Q: What does GGA-PBEsol give for the (101) surface of CuO (space group P42/mmc) (10.3 Å film)?
A: The work function φ is 5.58 eV.
In the lab, CuO (C2/c) shows a work function of 5.34 eV (photoelectric threshold of semiconductor, surface possibly not fully clean).

Q: What does RPBE give for the (110) surface of NiPd2Co (space group Pmm2) (4.3-Å-thick slab)?
A: The work function φ is 4.82 eV.